Computed values

| Compound | Case | Method | Remark | Result |
|---|---|---|---|---|
| Ga vacancy near the SiO₂/Al₀.₂₅Ga₀.₇₅N interface, polar faces | distance into Al₀.₂₅Ga₀.₇₅N from interface 1 of 3.2 Å, interface 1 being the metal-polar (0001) face of Al₀.₂₅Ga₀.₇₅N against SiO₂, neighbours 4 N | hybrid DFT (HSE06) | one site in one model; this method missed its lab check | transition level above valence band of Al0.25Ga0.75N (0/-1) 1.57 eV; transition level below conduction band of Al0.25Ga0.75N (0/-1) 2.15 eV; transition level above valence band of amorphous SiO2 (0/-1) 2.50 eV; transition level below conduction band of amorphous SiO2 (0/-1) 4.97 eV; transition level above valence band of Al0.25Ga0.75N (-1/-2) 2.03 eV; transition level below conduction band of Al0.25Ga0.75N (-1/-2) 1.69 eV |
| Ge substituted for the threefold-coordinated Al of a dangling bond backed by three N, near the interface of Si₃N₄ with the polar faces of Al₀.₂₅Ga₀.₇₅N | depth 0.7 Å in Al₀.₂₅Ga₀.₇₅N from interface 1 between metal-polar (0001) Al₀.₂₅Ga₀.₇₅N and Si₃N₄ | hybrid DFT (HSE06) | one site in one model; this method missed its lab check | transition level above valence band of Al0.25Ga0.75N (+1/0) 1.62 eV |